Computed values

orthorhombic BrI2Na3 [Immm, #71], (001)-oriented surface, film thickness 13.3 Å
functional: HSE06
surface energy γ: 0.17 J/m²

Zr3Ir2AuAl3 [P-62m], (10-10) surface, 18.9 Å film
functional: PBEsol
surface energy γ: 2.27 J/m²

tetragonal Al5Co4Nb [P4/mmm, #123], (110)-oriented surface, film thickness 6.0 Å
functional: HSE06
remark: doubtful: it includes the strain energy of another functional's geometry
surface energy γ: 2.44 J/m²

inverse Heusler AlCoFe2, (110)-oriented surface, film thickness 8.0 Å
functional: HSE06
remark: doubtful: it includes the strain energy of another functional's geometry
surface energy γ: 1.64 J/m²

hexagonal CrMoN4Ta2 [P-6m2, #187], (11-20)-oriented surface, film thickness 4.2 Å
functional: PET-OMat-S (machine-learned potential)
surface energy γ: 2.08 J/m²

Pb3CdS4 [Imm2], (100) surface, 6.1 Å film
functional: r2SCAN+rVV10
surface energy γ: 0.77 J/m²

tetragonal CNTi2W2 [I-4m2, #119], (100)-oriented surface, film thickness 4.2 Å
functional: HSE06
remark: doubtful: it includes the strain energy of another functional's geometry
surface energy γ: 2.11 J/m²

tetragonal CoNi4Pd3 [I4/mmm, #139], (100)-oriented surface, film thickness 3.7 Å
functional: PBEsol
surface energy γ: 2.18 J/m²

Pd4Al [P213], (001) surface, 6.6 Å film
functional: HSE06
remark: doubtful: it includes the strain energy of another functional's geometry
surface energy γ: 1.52 J/m²

hexagonal GdInPd [P-62m, #189], (10-10)-oriented surface, film thickness 13.1 Å
functional: SevenNet-l3i5 (machine-learned potential)
surface energy γ: 0.88 J/m²

tetragonal Ge2HfSc2 [P4/mbm, #127], (100)-oriented surface, film thickness 3.6 Å
functional: r2SCAN+SOC
remark: doubtful: it includes the strain energy of another functional's geometry
surface energy γ: 1.91 J/m²

tetragonal Br4Cs2I2Sn [I4/mmm, #139], (100)-oriented surface, film thickness 7.9 Å
functional: r2SCAN
surface energy γ: 0.09 J/m²

YScInAl [F-43m], (110) surface, 12.5 Å film
functional: r2SCAN
surface energy γ: 1.06 J/m²

orthorhombic Nb3RuTa2 [Cmmm, #65], (010)-oriented surface, film thickness 13.6 Å
functional: SevenNet-0 (machine-learned potential)
surface energy γ: 2.14 J/m²

rhombohedral AgAlAu4Mg2 [R-3m, #166], (11-20)-oriented surface, film thickness 6.8 Å
functional: EAM (force field)
surface energy γ: 0.81 J/m²

orthorhombic La2O5Sr2 [Cmce, #64], (001)-oriented surface, film thickness 13.6 Å
functional: r2SCAN
surface energy γ: 1.41 J/m²

tetragonal EuFe2P2 [I4/mmm, #139], (101)-oriented surface, film thickness 10.6 Å
functional: r2SCAN
surface energy γ: 1.24 J/m²

Cd3Zn2S5 [C2], (100) surface, 8.9 Å film
functional: HSE06
surface energy γ: 0.83 J/m²

cubic AlIrMnNb [F-43m, #216], (110)-oriented surface, film thickness 4.3 Å
functional: PET-OMat-S (machine-learned potential)
surface energy γ: 2.03 J/m²

tetragonal Ba2NiO4 [I4/mmm, #139], (001)-oriented surface, film thickness 12.9 Å
functional: LDA
remark: doubtful: it includes the strain energy of another functional's geometry
surface energy γ: 0.40 J/m²

hexagonal Al3CuSi2Y3 [P-62m, #189], (10-10)-oriented surface, film thickness 17.8 Å
functional: HSE06
remark: doubtful: it includes the strain energy of another functional's geometry
surface energy γ: 1.26 J/m²

hexagonal CdO [P63/mmc, #194], (0001)-oriented surface, film thickness 4.7 Å
functional: PET-OMat-S (machine-learned potential)
surface energy γ: 0.45 J/m²
measured: CdO (Fm-3m): mean surface energy = 0.5 J/m² (rough surface enthalpy from heat of dissolution of powder, heat of solution calorimetry)

orthorhombic Hf2IrO8W [Cmm2, #35], (010)-oriented surface, film thickness 10.2 Å
functional: HSE06
remark: doubtful: it includes the strain energy of another functional's geometry
surface energy γ: 0.70 J/m²

tetragonal Pd4Pt [I4/m, #87], (110)-oriented surface, film thickness 8.7 Å
functional: PBEsol
surface energy γ: 2.04 J/m²